Simulation summary

Q: What does r2SCAN+rVV10 give for a shorted metal-ferroelectric-metal structure of Pca2_1 ZrO2(001) with N-terminated WN(0001) as top and bottom electrodes (monodomain ferroelectric 8 cation layers thick, NiAs-phase WN strained to be commensurate with it, sharp interfaces, zero of polarization at cubic fluorite) (remark: not checked against measurements; the electrode is strained by up to 6.8%; an electrode reconstructed)?
A: The out-of-plane polarization Pz of the film's central structure, evaluated at zero field with cubic fluorite as the reference is 76.8 μC/cm², the D (mid-film) is 81.3 μC/cm² and the mid-film strain along the film normal, referenced to bulk with identical in-plane lattice constants is -1.0 %.